First-principles data

Crystal; System; Functional; Remark; Energy required to remove the F atom to a free neutral atom at fixed defect charge 0 [eV]; Energy gained on binding a free fluorine atom when the Fermi level lies at the conduction band minimum of silicon [eV]
O vacancy with added F near the interface of SiO2 on the (001) surface of Si (model 3); in the amorphous SiO2, 1.8 Å away from interface 1; HISS; "one site in one model; its depth differs with its charge; not checked against measurements"; 4.43; 4.43